- Hf6AlP2 (P-62m): r²SCAN ε2^inter(0.5 eV) 41, ε2^inter(0.75 eV) 33, ε2^inter(1 eV) 25, ε2^inter(1.25 eV) 27, ε2^inter(1.5 eV) 34, ε2^inter(2 eV) 28